crystal & symmetry & system & experiment & method & remark & result \\
\hline
Y2Ni2Ge (yttrium nickel germanide) & - & (100) film, about 8 Å thick (on the ordered crystal's own axes), with Cu for the outermost Ni & - & DFT (PBEsol) & - & avg. NN distance rNN 2.587 Å; separation of the outermost nuclei along the surface normal 6.169 Å; minimum distance d_min from a substitution site to any atom in the rest of the slab 2.534 Å \\
ZnMgSSe & P3m1 & - & - & DFT (PBEsol) & - & a 3.972 Å; unit-cell parameter c 6.576 Å \\
BiSbSeTe2 & Cm & neutral Se vacancy defect (6-fold site), 30-atom cell & - & DFT-LDA & - & theoretical largest energy gap near the Fermi level 0.470 eV; theoretical occupied-unoccupied gap 0.470 eV \\
Ti2TaVSi4 & Pmm2 & neutral Si-on-Ti antisite (next to 8 Si and 4 V), 32-atom cell & - & DFT (PBE) & - & average displacement of first-nearest-neighbor atoms away from the defect site -0.008 Å; greatest distance moved by any host atom 0.178 Å \\
nickeline (nickel arsenide) & - & (11-20) slab, 5.4 Å film & - & DFT (r2SCAN) & doubtful: it includes the strain energy of another functional's geometry & surface energy per unit area 1.16 J m⁻² \\
MoReS4 & Cm & sheet, 1 layer & - & DFT (PBE) & - & work function Φ 4.46 eV \\
Ni-Ag compound NiAg & P-6m2 & (11-20) slab, 9.6 Å film & - & DFT (PBE) & - & surface energy per unit area 0.95 J m⁻² \\
beta-germanium nitride & P6_3/m & - & Ge3N4 (phase not stated): formation enthalpy = -65.3 kJ/mol (298 K) & DFT (PBEsol) & - & heat of formation -0.19 eV atom⁻¹ \\
Pt3Se2S4 & - & sheet & - & MS2 & - & ionization potential 6.32 eV \\
In2AlP3 (indium aluminum phosphide) & P3m1 & neutral interstitial In, 24-atom cell & - & DFT (r2SCAN) & - & greatest distance moved by any host atom 2.633 Å \\
HfPtS4 (hafnium platinum sulfide) & P2/m & - & - & DFT (PBEsol) & - & theoretical VBM–CBM gap 0.58 eV \\
HfVO4 & Cmmm & (010) surface, 13.3 Å film & - & DFT (PBE) & - & surface energy per unit area 0.52 J m⁻² \\
Fe3CoPdNi & Cm & (010) surface, 7.2 Å film & - & DFT (PBEsol) & - & work function Φ 4.70 eV \\
GaAlIn2P2As2 & Pm & - & - & GW (G0W0 from PBE) & - & theoretical VBM–CBM gap 0.98 eV \\
W-Mo compound W2Mo5 & C2/m & - & - & EAM (force field) & - & volume per atom 15.8 Å3/atom \\
SnGe2Te3 (010) & Cm & 8.5 Å film & - & DFT (PBEsol) & - & ionization potential 4.54 eV \\
Sc2InAl3N6 (scandium indium aluminum nitride) & Amm2 & neutral Sc vacancy defect (site 1 of 2), 24-atom cell & - & DFT (PBE) & doubtful: the moment doesn't fit the electron count, so bands are partly filled on this k-mesh & total magnetization of the cell 1.817 μB; largest on-site spin moment 0.391 μB \\
TaNbO5 & Pmn21 & (100) surface, 9.6 Å film & - & DFT (PBEsol) & - & conduction band minimum below the vacuum level 4.11 eV \\
Sn2S3Se & R-3m & - & - & DFT (PBEsol) & - & heat of formation -0.41 eV atom⁻¹ \\
Ge5Sn7 & Pmm2 & As atom occupying a Ge lattice site (site 4 of 5), 10% As & - & DFT (PBEsol) & - & a 4.365 Å; unit cell dimension b 4.435 Å; unit-cell parameter c 18.47 Å; mean dopant–neighbour distance over the 4 closest atoms 2.639 Å; volumetric strain based on volume per atom 0.614 % \\
Bi2Sb2SeTe5 & Pm & sheet, 1 layer & - & PET-OMAD-S (machine-learned potential) & doubtful: it includes the strain energy of another functional's geometry & heat of formation -0.17 eV atom⁻¹ \\
MgCu2O3 & Pmmn & (100) surface, 4.1 Å film & - & DFT (PBE) & - & surface energy per unit area 0.82 J m⁻² \\
ScTaO4 (scandium tantalate) & Cmmm & neutral Ta-on-Sc antisite, 24-atom cell & - & DFT (r2SCAN) & - & theoretical largest energy gap near the Fermi level 2.975 eV; theoretical occupied-unoccupied gap 0.000 eV \\
Ti-Ta-Al compound TiTaAl4 & Amm2 & - & - & DFT (PBEsol) & - & N(E) within ~0.2 eV of EF 0.429 states/eV per atom \\